DFT results

Formula & Space group & System & Functional & Remark & Result \\
\hline
(100) CuZn surface & Pm-3m, no. 221 & relaxed 1×1 slab, thickness 17.5 Å, interlayer spacing at the cut 1.46 Å, one side Zn-terminated and the other Cu-terminated & r²SCAN & - & work function φ (on the side cut with Zn outermost) 3.90 eV; work function φ (on the side cut with Cu outermost) 4.38 eV \\
bare InAs (110) substrate & - & surface In atom (bonded to H and 3 As; 0.1 Å below the adsorbate-free surface's top heavy atom) beside the adsorbed product of the step H2 → H* + H* (H2 dissociates at a bond to H), adsorbate coverage of 0.64 per nm² & r2SCAN+rVV10 & the product may have lower forms & In-H bond distance 1.73 Å; smallest bonded In–As distance 2.63 Å; longest In–As bond length 2.75 Å \\
clean α-Al2O3(1-102) slab & - & F atom (bonded to Al of the surface; accepting an H bond from O) of reacted HF (split into F (on Al) and H (on O)), adsorbate coverage of 0.82 per nm² & HSE06 ΔSCF on r2SCAN+rVV10 geometries & not checked against measurements; other products may be lower & F 1s binding energy shift relative to F bonded to H in gas-phase HF -4.71 eV \\
PtAl2 & Fm-3m & fluorite-type structure, under a constant hydrostatic pressure of 4 GPa, in tension along [111], other stresses relaxed, stress and strain counted from the hydrostatic state & r²SCAN & past the first instability in r2SCAN & transverse strain ε_[1-10] under an applied tensile strain of 15% -5.4 %; transverse strain ε_[1-10] under an applied tensile strain of 17.5% -6.2 %; transverse strain ε_[1-10] under an applied tensile strain of 20% -7.0 %; transverse strain ε_[1-10] under an applied tensile strain of 22.5% -7.6 %; transverse strain ε_[1-10] under an applied tensile strain of 25% -8.1 %; transverse strain ε_[1-10] under an applied tensile strain of 27.5% -8.6 % \\
reaction Ir(hfac)(CO)2* → Ir(CF3C(O)CC(CF3)O)(CO)2* + H* on Ir(100) & - & hfac: hexafluoroacetylacetonate & optB88-vdW//rev-vdW-DF2 & the same calculation in rev-vdW-DF2 missed its lab check; it probably has a faster way to split & reaction barrier measured from the adsorbed reactant 0.74 eV; saddle-point energy with respect to the gaseous reactant -2.75 eV \\
Ga vacancy-H complex in the near-interface region of Al2O3 on (0001) GaN & - & 0.8 Å deep in GaN, interface 1, Ga-face (0001) GaN/Al2O3 & HSE06 & one site in one model; includes a wider rearrangement of the stack; not checked against measurements & energy released on binding a free H atom, with the defect in charge state -2 both before and after 4.86 eV; energy released on binding a free H atom with the Fermi level at the bottom of the GaN conduction band 3.83 eV \\
heterobilayer of antiparallel GaSe-type InS stacked on ZrSe2 in the AbC AccA configuration & - & stacking notation starts at the bottom, capitals mark anions, common in-plane lattice imposed on the layers & HSE06 on r2SCAN+rVV10 geometries & not checked against measurements & E_VBM(Γ) − E_vac (top side) -6.308 eV; VBM weight on layer 1 from the bottom 100 %; VBM weight on layer 2 from the bottom 0.00 %; conduction band minimum at M relative to the top vacuum level -5.011 eV; contribution of layer 1 from the bottom to the conduction band minimum 99 %; contribution of layer 2 from the bottom to the conduction band minimum 1 % \\
cubic ZnS & - & substitutional Pb impurity at the Zn site (Pb(Zn)), lowest-energy structure taken separately for each charge & HSE06 & not checked against measurements & one third of the trace of the isotropic elastic dipole tensor, Tr(P)/3, in the +2 charge state with the Fermi energy at the valence-band edge (positive if the defect expands the lattice) 10.5 eV \\